Computed values

K3YF6 [P21/c, No. 14] was studied in r2SCAN (remark: without LO-TO splitting), where its highest Γ-point phonon frequency equals 464 cm-1.
Within r²SCAN+U, Sr3FeRhO6 [R-3c] (at 300 K) is found to have a cutoff frequency for 50% of the phonon heat transport of 78 cm-1 and a cutoff frequency for 90% of the phonon heat transport of 237 cm-1.
Within r2SCAN, Ag2Cu2TiS4 [I-42m, No. 121] is found to have a high-frequency relative permittivity of 7.33, an ε_0 − ε_∞ of 1.47, a refractive index of 2.71, a double refraction of 0.072, a reflectivity below the band gap of 0.212 and an α_el of 28.9 Å³ per formula unit.
Electrons in cubic CsSrCl3 [Pm-3m] was studied in HSE06+SOC, where its thermoelectric power at 300 K and a carrier density of 1e+18 cm⁻³ equals -380 μV K⁻¹, its thermoelectric power at 300 K and a carrier density of 1e+19 cm⁻³ equals -192 μV K⁻¹ and its thermoelectric power at 300 K and a carrier density of 1e+20 cm⁻³ equals -58 μV K⁻¹.
Within r²SCAN+SOC, conduction electrons in CaZnO2 [Pnma, No. 62] is found to have a thermoelectric power at 900 K and a carrier density of 1e+18 cm⁻³ of -510 μV K⁻¹, a thermoelectric power at 900 K and a carrier density of 1e+19 cm⁻³ of -314 μV K⁻¹ and a thermoelectric power at 900 K and a carrier density of 1e+20 cm⁻³ of -138 μV K⁻¹.
Zn2Al2S5 [P21, No. 4] was studied in r2SCAN (remark: signs depend on the cell's orientation), where its piezoelectric constant e14 equals 0.00 C m⁻², its piezoelectric constant e16 equals 0.12 C m⁻², its piezoelectric constant e21 equals 0.11 C m⁻², its piezoelectric constant e22 equals -0.25 C m⁻², its piezoelectric constant e23 equals 0.12 C m⁻² and its piezoelectric constant e25 equals 0.00 C m⁻².
Within r2SCAN, ordered Ba3As0.5P1.5 [R3, No. 146] is found to have a powder SHG coefficient of 3.27 pm/V, a largest second-harmonic generation d coefficient for all-parallel polarisations of 4.54 pm/V and a Miller's ratio of 0.018 pm/V.
GeSi2As3 [C2/m] was studied in r²SCAN+rVV10 (remark: without LO-TO splitting), where its highest Γ-point phonon frequency equals 490 cm-1.
Bi2O2(SeO4) [Ccce, No. 68] (for T = 300 K) was studied in r2SCAN, where its lattice thermal conductivity along the a axis within a single 100 nm grain equals 1.8 W/mK, its lattice thermal conductivity along the b axis within a single 100 nm grain equals 0.86 W/mK and its κ_L ∥ c (within one 100 nm grain) equals 1.7 W/mK.
Within r²SCAN+U, double perovskite Ba2MnWO6 [Fm-3m, No. 225] is found to have an average vibrational frequency of the barium atoms of 103 cm-1, an average vibrational frequency of the manganese atoms of 190 cm-1, an average vibrational frequency of the tungsten atoms of 193 cm-1 and an average vibrational frequency of the oxygen atoms of 391 cm-1.
Within r2SCAN, LaCoN3 [P-1, No. 2] is found to have a minimum N–N interatomic distance of 1.18 Å, a nearest-neighbour bond length d(Co–N) of 1.65 Å and a nearest-neighbour bond length d(La–N) of 2.47 Å.
Within r2SCAN, CrB-type NbB is found to have a mean force-constant self-term for Nb of 326 N/m and a mean force-constant self-term for B of 202 N/m.